We ran PBEsol at r2SCAN's lattice on interstitial F in 4H-SiC (space group P63mc) (4H polytype, charge +1, Cs symmetry, atom: the defect's F, with 1 C and 1 Si as neighbours) and found that its largest wavenumber from the one-atom partial Hessian (rest of the lattice frozen) is 720 cm^-1.

When a phosphorus dopant on a silicon site paired with a nitrogen dopant on an oxygen site in α-quartz SiO₂ (space group P3₂21, No. 154) (charge 0, C1 symmetry, atom: the defect's N, with 1 P and 1 Si as neighbours) is calculated with r²SCAN, the largest wavenumber from the one-atom partial Hessian (rest of the lattice frozen) is 1262 cm^-1, the Einstein wavenumber along the intermediate principal axis (all other atoms fixed) is 510 cm^-1 and the Einstein wavenumber along the softest principal axis (all other atoms fixed) is 341 cm^-1.

We ran r²SCAN on carbon in an interstitial position paired with nitrogen on a lattice site in diamond cubic Si (charge -1, C1 symmetry, atom: the defect's C, with 4 Si as neighbours) and found that its largest wavenumber from the one-atom partial Hessian (rest of the lattice frozen) is 609 cm^-1, its Einstein wavenumber along the intermediate principal axis (all other atoms fixed) is 578 cm^-1 and its Einstein wavenumber along the softest principal axis (all other atoms fixed) is 535 cm^-1.

When hydrogen in an interstitial position paired with a titanium dopant on a silicon site in β-Si₃N₄ (space group P6₃/m, No. 176) (charge -2, Cs symmetry, atom: the defect's H, with 2 Si, 1 Ti and 3 N as neighbours) is calculated with r²SCAN, the largest wavenumber from the one-atom partial Hessian (rest of the lattice frozen) is 1709 cm^-1, the Einstein wavenumber along the intermediate principal axis (all other atoms fixed) is 1586 cm^-1 and the Einstein wavenumber along the softest principal axis (all other atoms fixed) is 1423 cm^-1.

We ran PBEsol at r2SCAN's lattice on Si on Hf's site next to a vacancy of O in monoclinic HfO2 (space group P21/c) (charge 0, at a 3-fold site of O, C1 symmetry, atom: the defect's Si, with 3 O as neighbours) and found that its largest wavenumber from the one-atom partial Hessian (rest of the lattice frozen) is 456 cm^-1.